Task: estimate the r²SCAN result for a substitutional Ge impurity at the Si site adjacent to a substitutional P impurity at the Si site in beta-silicon nitride [P6₃/m, #176] (net magnetization 1 μB (q = 0), 0 μB (q = -1), metastable geometry for q = -1) (remark: one charge is never the lowest (negative U); such values missed their lab check).
Answer: emission width at 0 K (hole capture at charge -1) 0.64 eV

Task: estimate the r²SCAN+rVV10 result for Zn/O co-substituted B1-AlN (Zn on 4.17% of cation sites, O on 4.17% of anion sites) (zero external stress, random alloy modelled by one Al₄₆Zn₂N₄₆O₂ SQS) (remark: the same calculation in HSE06 missed its lab check).
Answer: calculated band gap (counting any defect levels) 5.33 eV

Task: estimate the RPBE//r²SCAN+rVV10 result for the ligand transfer O* + PCl3 → O-PCl2* + Cl*, which hands Cl to a top Al atom (originally bonded to 3 O) on clean (0001)-oriented α-Al₂O₃ slab (surface unit cell of 1.37 nm²) (remark: not checked against measurements; other bonds change too).
Answer: reaction energy (from the separated reactants to the product) -3.67 eV

Task: estimate the r²SCAN ΔSCF on r²SCAN+rVV10 geometries result for a C atom (in CH3AlCl; bonded to 3 H and Al) of reacted AlMe2Cl (split into CH3AlCl2 (with Cl from the slab, on Cl) and CH3 (on Si)) on α-cristobalite SiO₂(101) surface with 4.9 Cl atoms per nm² (adsorbed at a surface density of 0.61 × 10¹⁴ per cm²) (remark: its lab check passed, but had no case like this; other products may be lower).
Answer: core-level C 1s binding energy (from the vacuum level of the adsorbate-free surface, calibrated to one measured line) 289.11 eV

Task: estimate the HSE06 result for interstitial O in amorphous In-Ga-Zn oxide (In:Ga:Zn = 1:3:2) (mean over 3 sites with 1 In + 1 Ga + 1 Zn around the defect's anion, Fermi level at the conduction band minimum, against ½O2) (remark: a learned potential made the glass; not checked against measurements, and a related check on crystals missed).
Answer: formation energy (charge -2) -1.77 eV

Task: estimate the r²SCAN result for titanium aluminide [P4/mmm, #123] (CuAu-type (L1_0), balanced biaxial tension within (110), zero stress normal to the plane) (remark: past the first instability in r2SCAN).
Answer: mean in-plane true stress (at 18% biaxial strain) 22.4 GPa, mean in-plane true stress (at 20% biaxial strain) 22.8 GPa, mean in-plane true stress (at 22% biaxial strain) 22.9 GPa, mean in-plane true stress (at 24% biaxial strain) 22.7 GPa and mean in-plane true stress (at 26% biaxial strain) 22.3 GPa

Q: What does r²SCAN+rVV10//rev-vdW-DF2 give for adsorbed SiClCH₃ splitting into adsorbed CH₃ and SiCl on the C54-TiSi₂(131) slab (Si/Ti-terminated, axes a < b < c) (remark: not checked against measurements)?
A: The reaction energy (each species adsorbed separately) is -0.02 eV.

Q: What does HISS give for interstitial hydrogen near the interface between amorphous Al₂O₃ and bixbyite In₂O₃(001) (2.3 Å on the In₂O₃ (bixbyite) side of interface 1, bonded to 1 oxygen at charge +1 but to 2 indium at charge -1) (remark: one site in one model; its depth differs with its charge; the same calculation in HSE06 missed its lab check)?
A: The effective correlation energy U (charge 0) is -4.00 eV.

Task: estimate the r²SCAN+rVV10 on rescaled r²SCAN geometries result for the V_Ni–O complex in nickel monosilicide [Pnma, #62] (nearest neighbors of O: 3 Si) (remark: not checked against measurements).
Answer: binding energy of interstitial O to the vacancy (positive if they attract, without zero-point energy) 2.21 eV and binding energy of interstitial O to the vacancy (positive if they attract, with zero-point energy from r2SCAN) 2.21 eV

Task: estimate the r²SCAN+rVV10//rev-vdW-DF2 result for PF₃-precovered (3.7 nm⁻²), Si-terminated Mo₃Si(110) with adsorbed SiHCl₂ (1.35 nm² surface supercell) (remark: the same calculation in rev-vdW-DF2 missed its lab check on clean surfaces).
Answer: formation energy (against HCl(g), SiH4(g) and H2(g)) -2.54 eV and change in adsorption energy from the clean surface (positive if weaker) 0.36 eV

Q: What does rev-vdW-DF2 give for a bilayer of GaSe-type Ga2SeTe (Se-Ga-Ga-Te from the bottom) on GaSe-type Ga2SeTe (Te-Ga-Ga-Se from the bottom) in AbbA CbbC stacking (sites lettered from the bottom, anions in capitals) (remark: not checked against measurements)?
A: The valence band maximum relative to the vacuum above is -5.121 eV and the conduction band minimum relative to the vacuum above is -4.255 eV.

Q: What does rev-vdW-DF2 give for RhF6 adsorbed on Rh(111) precovered with 9.9 H per nm² (1.01 nm² cell)?
A: The shortest bond from adsorbate F to surface Rh is 2.08 Å and the longest Rh-F bond length within the adsorbate is 2.01 Å.

Task: estimate the r²SCAN+rVV10 result for a Cl atom (in Cl3Si; bonded to Si; one of 2 alike) of reacted SiCl4 (split into Cl3Si (on Ga and N) and Cl (on Ga)) on clean GaN(101̄0) (adsorbed at a surface density of 1.01 × 10¹⁴ per cm²) (remark: other products may be lower).
Answer: bond length Cl-Si 2.02 Å and height above the adsorbate-free surface's top heavy atom 2.9 Å

Task: estimate the HSE06 on r²SCAN geometries result for an O atom (bonded to 1 Ga and 3 Zn at 1.87 to 2.06 Å) in amorphous multicomponent oxide with In, Ga and Zn cations in a mole ratio of 1:3:6 (melt-quench model no. 7, without defects) (remark: such values missed their lab check; a learned potential made the glass).
Answer: quadrupole coupling C_Q of ¹⁷O -2.37 MHz

Task: estimate the DD-PBE0 on HSE06 geometries result for an Al substitutional adjacent to a Mg substitutional in diamond (carbon) (charge +1, spin 1, about C3v symmetry, nucleus: C with 4 C at 1.53 to 1.55 Å, 2.38 Å from the atom with the most spin, mean of 3 alike).
Answer: isotropic ¹³C hyperfine coupling a 10.9 MHz, axial ¹³C hyperfine coupling b (A∥ = a + 2b) 2.21 MHz and net spin on the atom (in its Voronoi cell) 0.031 electrons

Task: estimate the transition-state theory on PBEsol result for Hf_1 on Mo(100) (remark: the same calculation in r2SCAN+rVV10 missed its lab check on barriers; probably depends on the cell's size).
Answer: rate per path of hopping in the easiest direction (25 °C) 6.8e-05 s⁻¹, rate per path of hopping in the easiest direction (100 °C) 0.14 s⁻¹, rate per path of hopping in the easiest direction (250 °C) 870 s⁻¹ and rate per path of hopping in the easiest direction (400 °C) 110000 s⁻¹